Calculated properties

Formula & Space group & System & Functional & Remark & Incompressibility [GPa] \\
\hline
VWO4 & Pmn21 & 2 + 2 superlattice & MACE-MPA-0 (machine-learned potential) & doubtful: it relaxed to a cell whose proportions differ from the given one's by over 8% & 90 \\
MnCu$_{2}$Ag$_{2}$ZnAl$_{2}$ & P4/mmm & superlattice with 2/2 periodicity & PET-OMat-S (machine-learned potential) & - & 104 \\
NbAgIrCu & Pmmm & - & PET-MAD-S 1.6 (machine-learned potential) & - & 163 \\
Pd$_{2}$AuZn & P4/mmm & - & HSE06 & - & 149 \\